Calculations on HfTi2ZrN4 (space group P3m1) with DFT-LDA yield a ΔEf of -2.06 eV/atom. Calculations on TiOsTl2 (space group F-43m) with r2SCAN meta-GGA yield a ΔEf of 0.64 eV/atom. Calculations on Ta2CSi (space group Pmc21) with HSE06 hybrid DFT yield a ΔEf of -0.22 eV/atom. With DFT (PBEsol), we obtain for Ti2MoNi (space group P4/mmm) a ΔEf of -0.28 eV/atom. With HSE06 hybrid DFT, we obtain for Sr2Al3 (space group Fdd2) a ΔEf of -0.21 eV/atom. With DFT (PBEsol), we obtain for Zr3Sb2 (space group R-3m) a ΔEf of -0.52 eV/atom. With MS-PBEl, we obtain for NbSi3CGe3 (space group R3m) (remark: doubtful: it includes the strain energy of another functional's geometry) a ΔEf of 0.25 eV/atom. Calculations on BaAgAl6 (space group P4/mmm) with AM05 (remark: doubtful: it includes the strain energy of another functional's geometry) yield a ΔEf of -0.15 eV/atom. Calculations on La2Zn3Hg3Si2 (space group C2) with SevenNet-0 (machine-learned potential) yield a ΔEf of -0.36 eV/atom. Calculations on Si2CGe (space group P3m1) with MS1 yield a ΔEf of 0.38 eV/atom. Calculations on Ir2Ni2GeSi (space group P4mm) with PET-OMat-S (machine-learned potential) yield a ΔEf of -0.32 eV/atom. With HSE06 hybrid DFT, we obtain for Pd3Co2CuIn6 (space group R-3) a ΔEf of -0.06 eV/atom.